First-principles data

Crystal & Case & Method & Remark & Result \\
\hline
Br-Si(111) surface with each top Si atom singly terminated & etch step (*Si)3SiBr + NH3(g) → (*Si)3Si(NH2) + HBr(g) (NH3 replacing Br), 1.15 nm² slab model & HSE06-D3(BJ)//r²SCAN+rVV10 with a ωB97M-V cluster correction & r2SCAN+rVV10 missed its lab check on barriers & activation barrier (from the adsorbed state) 1.47 eV; transition-state energy (relative to the separated reactants) 1.32 eV; reverse barrier (from the adsorbed products) 1.13 eV; overall barrier (largest rise from any state to a later one, desorption included) 1.47 eV \\
amorphous SiO2 surface with 4.1 OH groups per square nanometer & reaction O-SiH2Me* + H2O → O-SiHMe(OH)* + H2 (co-reactant's ligand exchange; following O-H* + SiH3Me → O-SiH2Me* + H2; the grafted Si is bonded to one O of the surface), lateral cell size 1.45 nm² & HSE06-D3(BJ)//r²SCAN+rVV10 with a CCSD(T) cluster correction & r2SCAN+rVV10 missed its lab check on barriers; one patch of a glass that a learned potential made & activation barrier (from the adsorbed state) 1.51 eV; transition-state energy (relative to the separated reactants) 0.92 eV; reverse barrier (from the adsorbed products) 2.17 eV \\
Ge(100)-(2×1), with one SH and one H on each dimer, and every SH on the same side of the row & etch step (*Ge)2(*GeH)Ge(SH) + H2O(g) → (*Ge)2Ge(OH)(SH) + *GeH2 (H2O breaking the Ge-Ge dimer bond), at a site where one Ge atom starts bonded to S at 2.26, Ge at 2.45, Ge at 2.46, Ge at 2.50 Å, 1.28 nm² cell & rev-vdW-DF2//r²SCAN+rVV10 & r2SCAN+rVV10 missed its lab check on barriers & activation barrier (from the adsorbed state) 1.16 eV; transition-state energy (relative to the separated reactants) 0.79 eV; reverse barrier 0.70 eV \\